Simulation summary

TiMn3Co4 (space group Im-3m, cubic) by r2SCAN -> net magnetic moment 1.65 μB/atom
La2Ni2In (space group Pbam, orthorhombic) by r2SCAN -> net magnetic moment 0.00 μB/atom
BaGeH3 (space group C2, monoclinic) by HSE06 -> theoretical least direct gap 1.88 eV, density 3.97 g/cm³, energy above competing phases 19 meV/atom
beta-ZrNCl, gap: HSE06, wavelength: 589, thickness: 500 by r²SCAN+rVV10 with independent particles and HSE06's gap, at 589 nm -> refractive index at 589 nm, if that lies below the direct gap 2.39, birefringence at 589 nm, if that lies below the direct gap 0.143
Hf3N4 (space group P-43m, cubic) by PBE -> density 8.37 g/cm³, energy above competing phases 342 meV/atom, cohesive energy 7.01 eV/atom; vs expt.: Hf3N4 (cubic (c-Hf3N4), I-43d): density = 13.06 g/cm³
IrPb (space group P6/mmm, hexagonal) by r2SCAN -> net magnetic moment 0.00 μB/atom
CaAu2Ga2 (space group P4/nmm) by r2SCAN -> volume 20.3 Å³/atom
Tl2TiCl5 (space group P4/mmm, tetragonal) by r²SCAN+U+rVV10 -> density 4.55 g/cm³, energy above competing phases 35 meV/atom
NaFe4S4 (space group Cmmm) by r²SCAN+rVV10 -> volume 19.5 Å³/atom
Li4CrO5 (space group F-43m) by the learned potential PET-OMATPES, at its own relaxed structure and not DFT's -> volume, as a learned potential alone relaxes it 12.74 Å³ per atom, formation energy, as a learned potential alone relaxes it -2.077 eV per atom, energy above rivals, as a learned potential alone relaxes it 40 meV per atom
HfCoGa5 (space group P4/mmm, tetragonal) by r2SCAN -> net magnetic moment 0.00 μB/atom
LaNb3O6 (space group Cm, monoclinic), gap: HSE06, wavelength: 589, thickness: 500 by r2SCAN -> theoretical Kane energy of the transition across the least direct gap 1.80 eV